Simulation summary

- Sn3TeSe3 in P2_1/m: r2SCAN+rVV10 maximum ρλ over the transport axes 53.1 ×10⁻¹⁶ Ω m²
- La2MnRh4As3 in P-4m2: DFT-r2SCAN maximum ρλ over the transport axes 76.4 ×10⁻¹⁶ Ω m²
- Hf-Zn compound HfZn3 in Cmcm: DFT-r2SCAN maximum ρλ over the transport axes 20.2 ×10⁻¹⁶ Ω m²
- CaCuGe (calcium copper germanide) in P-6m2: DFT-r2SCAN maximum ρλ over the transport axes 19.4 ×10⁻¹⁶ Ω m²